DFT results

Sc2RuZn2 (I4/mmm)
functional: HSE
remark: without LO-TO splitting
top optical phonon: 319 cm-1

V5Si (Cmmm), external pressure of 3 GPa
functional: GGA-PBEsol
remark: without LO-TO splitting
top optical phonon: 403 cm-1

TiPt5 (Cmmm)
functional: HSE
remark: without LO-TO splitting
top optical phonon: 224 cm-1

Mg2Zn2S3Se (Pm), +1.6% uniaxial deformation along [010]
functional: GGA-PBEsol
remark: without LO-TO splitting
top optical phonon: 353 cm-1